| compound | system | theory | remark | core-level Ni 2p3/2 binding-energy shift (relative to Ni bonded to 4 C in gaseous Ni(CO)4, after adding the adsorbate-free surface's work function) [eV] | initial-state part of the Ni 2p3/2 shift (relative to Ni bonded to 4 C in gaseous Ni(CO)4, after adding the adsorbate-free surface's work function) [eV] | final-state (screening) part of the Ni 2p3/2 shift (relative to Ni bonded to 4 C in gaseous Ni(CO)4, after adding the adsorbate-free surface's work function) [eV] |
|---|---|---|---|---|---|---|
| bare Pnma-NiSi(010) (shortest cell edge along b) | Ni atom (in C3NiO3; bonded to 3 C, and to Si and 2 Ni of the surface) of reacted Ni(CO)4 (split into C3NiO3 (on Ni and Si) and CO (on Ni)), coverage 0.89 per nm² | r²SCAN ΔSCF on r²SCAN+rVV10 geometries | not checked against measurements; the thin slab distorts; the surface is metastable, as it has a lower form; other products may be lower; less sure for a transition metal in a compound | -2.91 | -0.56 | -2.35 |